{"formula": "dissociation of adsorbed Ti(NH2)F4 into adsorbed Ti(NH)F4 and H on the N/Ti-terminated TiN(100) surface", "xc": "rev-vdW-DF2", "remark": "this method puts whole depositions too far uphill", "energy change of the surface reaction, each species adsorbed on its own [eV]": 0.85}
{"formula": "the reaction SiClI* → SiCl* + I* on Si-terminated C49-TiSi2(021) (axes a < c < b)", "xc": "rev-vdW-DF2", "remark": "not checked against measurements", "energy change of the surface reaction, each species adsorbed on its own [eV]": -0.85}
{"formula": "*SiF2 → *SiF + *F over Mo(111)", "xc": "r²SCAN+rVV10//rev-vdW-DF2", "remark": "not checked against measurements", "energy change of the surface reaction, each species adsorbed on its own [eV]": -0.16}
{"formula": "the reaction NCCHO* → CHCN* + O* on Cu(111)", "xc": "r²SCAN+rVV10//rev-vdW-DF2", "remark": "not checked against measurements", "energy change of the surface reaction, each species adsorbed on its own [eV]": -0.37}
{"formula": "dissociation of adsorbed cyclo[CH2CH2CH2CHCH] into cyclo[CH2CH2CHCHCH]* and H* on Al/Ir-terminated IrAl(110)", "xc": "optB88-vdW//rev-vdW-DF2", "remark": "not checked against measurements", "energy change of the surface reaction, each species adsorbed on its own [eV]": -0.01}
{"formula": "the reaction cyclo[CH2CH2CH2CH2CHCH]* → cyclo[CH2CH2CH2CHCHCH]* + H* on Ru(0001)", "xc": "RPBE//rev-vdW-DF2", "remark": "not checked against measurements", "energy change of the surface reaction, each species adsorbed on its own [eV]": -0.47}
{"formula": "hydrogenated amorphous silicon carbon nitride (SiCN:H) with 39 at.% H (model composition Si36N22C28H54)", "case": "reaction Si-C + H2 → Si-H + H-C of one molecule with one Si-C bond, attack at the Si of one SiN2C2 unit, 1.92 Å bond picked for low saddle-point energy, leaving C attached to 1 H and 3 Si at 93°, 102° and 146° to this bond", "xc": "rev-vdW-DF2 on r²SCAN+rVV10 geometries", "remark": "the same calculation in r2SCAN+rVV10 missed its lab check on reaction energies; the glass is a bond-switching model", "E(product) − E(empty glass) − E(free molecule) [eV]": -0.15}
{"formula": "a-InGaZnO4 with 6.9 OH/nm²", "case": "reaction O-H* + O-Zr(C5H5)(NMe2)2* → (O)2Zr(C5H5)(NMe2)* + HNMe2 (later ligand exchange; following O-H* + ZrCp(NMe2)3 → O-Zr(C5H5)(NMe2)2* + HNMe2; the grafted Zr is bonded to two O of the surface), surface cell area 1.16 nm²", "xc": "HSE06-D3(BJ)//r²SCAN+rVV10", "remark": "not checked against measurements; may be largely strain; one patch of a glass that a learned potential made", "energy of reaction to the separated products [eV]": 1.56, "ΔEr to the adsorbed product state, prior to desorption [eV]": 0.25, "energy cost of desorbing the gaseous product from the surface [eV]": 1.31}
{"formula": "hydroxylated monoclinic ZrO2(-111), with 4.5 bridging OH per nm²", "case": "reaction Zr(NMe2)4 → Zr(NMe2)3* + NMe2* (Zr(NMe2)4 = tetrakis(dimethylamido)zirconium) at a full inhibitor layer of acetic acid (bound by AcOH + OH* → C2H3O2* + H2O; 4.5 per nm²), less one molecule per cell,, 1.33 nm² cell", "xc": "rev-vdW-DF2//r²SCAN+rVV10", "remark": "not checked against measurements; in the adsorbed product the ligand only bridges to the surface", "ΔEr for forming the adsorbed products from the non-interacting reactants [eV]": 0.24}
{"formula": "reaction AlCpCl* → Al(Cp)* + Cl* on Al-terminated RuAl(100)", "xc": "optB88-vdW//rev-vdW-DF2", "remark": "this method puts whole depositions too far uphill", "energy change of the surface reaction, each species adsorbed on its own [eV]": 0.32}
{"formula": "*CH2COH → *CH2CO + *H over Ir(111)", "xc": "optB88-vdW//rev-vdW-DF2", "remark": "not checked against measurements", "energy change of the surface reaction, each species adsorbed on its own [eV]": -0.04}
{"formula": "elementary step AlCl3* + CuCl* → AlCl4* + Cu* on Al-terminated θ-CuAl2(001)", "xc": "optB88-vdW//rev-vdW-DF2", "remark": "this method puts whole depositions too far uphill; the surface itself rearranges", "energy change of the surface reaction, each species adsorbed on its own [eV]": 0.03}